DFT results

| Crystal | Space group | Functional | Real permittivity ε′ at 633 nm | Imaginary part of the dielectric constant at a wavelength of 633 nm |
|---|---|---|---|---|
| CaY₂MgO | P4/mmm | r²SCAN | 3.5 | 17 |
| LaMgCuGa₂ | I4̄m2 | r²SCAN | -3.0 | 17 |
| YIrGa₃ | Pm3̄m | r²SCAN | 7.3 | 20 |
| VRu₂Ir | P1 | r²SCAN | 7.4 | 48 |
| La₄Sb₂O | I4/mmm | r2SCAN+rVV10 | 3.5 | 8.9 |
| Sc5Pd6Ga | Immm | r²SCAN | -4.1 | 6.5 |
| Sc₃GaO | Pm3̄m | r²SCAN | -0.59 | 19 |
| YScZn₄ | Immm | r²SCAN | -6.8 | 12 |
| Rh₄Pb₅ | Fmmm | r²SCAN | -4.5 | 22 |
| TiNi₃Pt₄ | I4/mmm | r²SCAN | -3.7 | 32 |
| TaRuRh2 | P4/mmm | r²SCAN | 15 | 33 |
| La₂Ni₂In | Cmmm | r²SCAN | -3.9 | 21 |
| AuIn₂ | C2/m | r²SCAN | -18 | 31 |
| Y₂Cu₃Au | Imm2 | r²SCAN | -11 | 13 |
| Y₂Ga₄Al₃ | Cmce | r²SCAN | -8.4 | 32 |
| CaScAu₄Al₂ | R3̄m | r²SCAN | -9.7 | 12 |
| YbMgGa₄ | P6̄m2 | r²SCAN | 16 | 32 |
| NbRhP2 | Pnma | r²SCAN | 8.2 | 15 |
| BaScBi | I4/mmm | r2SCAN+rVV10 | 12 | 8.6 |
| AsTe₃ | Cmmm | r2SCAN+rVV10 | -35 | 5.5 |
| Y6P5Br | C2/m | r²SCAN | 7.8 | 1.8 |
| La₃Ag₂Ga₄ | C2/m | r²SCAN | -3.1 | 23 |
| CaMg₂Ga₂ | I4/mmm | r²SCAN | -15 | 18 |
| ordered In₄.₅Ga₀.₅Bi | P4/mmm | r²SCAN | -31 | 21 |